With SevenNet-l3i5 (machine-learned potential), we obtain for TaTi2S5Se (P3m1, #156) (remark: doubtful: it includes the strain energy of another functional's geometry) a formation energy of -1.09 eV/atom.
Calculations on Au4TeSe (P4mm) with LDA yield a density of states within about 0.4 eV of the Fermi level of 0.093 states/eV per atom.
Calculations on BaPdGa3 (I4mm, #107) with r²SCAN yield a density of 6.865 g/cm³, a mean distance to the nearest neighbour of 2.754 Å, a lattice constant a of 4.483 Å, a lattice constant c of 10.90 Å and a mean distance from the Pd site to its 5 nearest neighbours of 2.592 Å.
With PET-OMAD-S (machine-learned potential), we obtain for Al5N2AsSb2 (R3m, #160) a formation energy of -0.30 eV/atom.
With MACE-MPA-0 (machine-learned potential), we obtain for PdCu4 (I4/m, #87) a formation energy of -0.08 eV/atom.
With EAM (force field), we obtain for CoPdNi2 (R3m, #160) (+2.4% (0001) biaxial strain) a lowest optical phonon at the zone centre (negative if imaginary) of 72.81 cm⁻¹.
With PET-MAD-S 1.6 (machine-learned potential), we obtain for ordered Sn0.4Ge0.2Si0.4 (R-3m, #166) (+1.6% (0001) biaxial strain) a volume of 26.8 Å³/atom.
Calculations on PbCdSTe (R3m, #160) with PBEsol yield a bulk modulus of 25 GPa.